compound	space group	functional	result
Fr2NpF6	P-3m1	r2SCAN+U	mean Bader charge on francium atoms 0.95 e; mean Bader charge on neptunium atoms 2.75 e; mean Bader charge on fluorine atoms -0.78 e
hexagonal La3CoAl3Sn2	P-62m	DFT-r2SCAN	mean Bader charge on lanthanum atoms 1.32 e; mean Bader charge on cobalt atoms -1.30 e; mean Bader charge on aluminum atoms 0.13 e; mean Bader charge on tin atoms -1.52 e
monoclinic Ba2Ir3Al9	C2/c	DFT-r2SCAN	mean Bader charge on barium atoms 1.02 e; mean Bader charge on iridium atoms -4.30 e; mean Bader charge on aluminum atoms 1.21 e
tetragonal Sc2Pt2In	P4/mbm	DFT-r2SCAN	mean Bader charge on scandium atoms 1.66 e; mean Bader charge on platinum atoms -1.64 e; mean Bader charge on indium atoms -0.04 e
monoclinic MgSn2Te4	C2/m	r2SCAN+rVV10	mean Bader charge on magnesium atoms 1.62 e; mean Bader charge on tin atoms 0.68 e; mean Bader charge on tellurium atoms -0.75 e
monoclinic Zr4GeSb7	Pm	DFT-r2SCAN	mean Bader charge on zirconium atoms 1.47 e; mean Bader charge on germanium atoms -0.59 e; mean Bader charge on antimony atoms -0.75 e
Y2NICl2	C2/m	r2SCAN+rVV10	mean Bader charge on yttrium atoms 2.04 e; mean Bader charge on nitrogen atoms -1.86 e; mean Bader charge on iodine atoms -0.68 e; mean Bader charge on chlorine atoms -0.77 e
hexagonal Y3NiGa3Sn2	P-62m	DFT-r2SCAN	mean Bader charge on yttrium atoms 1.58 e; mean Bader charge on nickel atoms -0.86 e; mean Bader charge on gallium atoms -0.36 e; mean Bader charge on tin atoms -1.40 e
Ti6NiZn5	Immm	DFT-r2SCAN	mean Bader charge on titanium atoms 1.13 e; mean Bader charge on nickel atoms -1.51 e; mean Bader charge on zinc atoms -1.05 e
trigonal NaSr3Gd(PO4)3F	P-3	DFT-r2SCAN	mean Bader charge on sodium atoms 0.90 e; mean Bader charge on strontium atoms 1.69 e; mean Bader charge on gadolinium atoms 2.27 e; mean Bader charge on phosphorus atoms 3.86 e; mean Bader charge on oxygen atoms -1.58 e; mean Bader charge on fluorine atoms -0.86 e
orthorhombic Sc2C	Pnnm	DFT-r2SCAN	mean Bader charge on scandium atoms 1.24 e; mean Bader charge on carbon atoms -2.49 e
orthorhombic MoPd4Au	Pmmm	DFT-r2SCAN	mean Bader charge on molybdenum atoms 0.92 e; mean Bader charge on palladium atoms -0.19 e; mean Bader charge on gold atoms -0.16 e